With r²SCAN, we obtain for cubic Li<sub>6</sub>FeH<sub>8</sub> (Fm-3m) an atomic volume of 7.9 Å^3/atom.
With r²SCAN, we obtain for orthorhombic SrZnSn<sub>2</sub> (Cmcm) a total magnetic moment per atom of 0.00 μB/atom.
Calculations on NiAs-type scandium monotelluride with GGA-PBEsol yield a theoretical density of 5.84 g/cc, an E<sub>compound</sub> − E<sub>competing</sub> phases of -22 meV atom⁻¹ and a total DOS at the Fermi energy of 0.79 per eV per atom. As measured, it has a density of 5.65 g/cm³ (hexagonal, 298 K).
With r²SCAN, we obtain for orthorhombic Fe<sub>5</sub>Ir (Cmmm) a largest atom-resolved magnetic moment of 2.92 μ_B, a saturation magnetisation μ_0M_s of 2.30 T, a modulus of the electron spin polarization P(E<sub>F</sub>) of 44 % and an energy of the lowest non-ferromagnetic order relative to the ferromagnetic state of 153 meV per magnetic atom.
Calculations on rhodium with r²SCAN yield a total magnetic moment per atom of 0.00 μB/atom.
Calculations on tetragonal Ti<sub>2</sub>CoNi (P4/mmm) with r²SCAN yield an E<sub>f</sub> of -0.37 eV per atom.
With r²SCAN, we obtain for the (001) surface of NbNi (Cmcm) (no spin) a work function Φ of 4.47 eV.
With r²SCAN, we obtain for a half-Heusler MnCoSb(331) slab a specific surface energy of 1.44 J m⁻².
Calculations on orthorhombic Cr<sub>5</sub>Ga (Cmmm) with r²SCAN yield an atomic volume of 13.3 Å^3/atom.
With r²SCAN, we obtain for an orthorhombic TaW<sub>3</sub>(110) slab (Immm) a specific surface energy of 3.77 J m⁻².
With r²SCAN, we obtain for orthorhombic TaVNi (Amm2) a modulus of rigidity (G) of 94 GPa and a Young's modulus E of 247 GPa.
Calculations on In3VO6 (Ia-3) (double counting: following, bands: r2scan, kelvin: 600) with r2SCAN+DMFT at 600 K, paramagnetic yield a paramagnetic bandgap E<sub>g</sub> calculated with DMFT of 1.23 eV, a max. long-lived local moment m<sub>z</sub> (DMFT, PM phase) of 1.96 μ_B and a largest unscreened (instantaneous) local moment along one axis within DMFT of 2.13 μ_B.